formula & space group & theory & K 3p electron count per atom (filled states) & DOS-weighted average of E − E$_{VBM}$ over occupied K 3p states [eV] & Pr 5d electron count per atom (filled states) & DOS-weighted average of E − E$_{VBM}$ over occupied Pr 5d states [eV] & Zr 4d electron count per atom (filled states) & DOS-weighted average of E − E$_{VBM}$ over occupied Zr 4d states [eV] \\
\hline
K$_{2}$PrZr(PO$_{4}$)$_{3}$ & #198 & r2SCAN & 6.0 & -11.52 & 1.1 & -3.15 & 1.8 & -3.96 \\